trigonal titanium tantalum niobium carbide TiTaNbC$_{3}$ (space group P3m1) / MACE-MPA-0 (machine-learned potential) / bulk modulus B 319 GPa
trigonal As1 Ga2 Sb1 (space group P3m1) / DFT (PBEsol) / bulk modulus B 58 GPa
tetragonal B1 In1 P2 (space group P-4m2) / r2SCAN meta-GGA / bulk modulus B 101 GPa
trigonal Ir-Pt-Al compound IrPt$_{3}$Al$_{6}$ (space group P3m1) / PET-OMat-S (machine-learned potential) / bulk modulus B 153 GPa
hexagonal Ge1 Pt6 Si2 (space group P-6) / PET-OMat-S (machine-learned potential) / bulk modulus B 193 GPa
simple cubic Sb / PET-MAD-S 1.6 (machine-learned potential) / bulk modulus B 53 GPa [lab value: Sb (R-3m): bulk modulus = 39.7 GPa]
rutile HfO$_{2}$ / r2SCAN meta-GGA / bulk modulus B 235 GPa [lab value: HfO2 (PbCl2 type, Pnma): bulk modulus = 340 GPa]
monoclinic Ba1 Mg1 O1 Se1 (space group Pm) / SevenNet-l3i5 (machine-learned potential) / bulk modulus B 37 GPa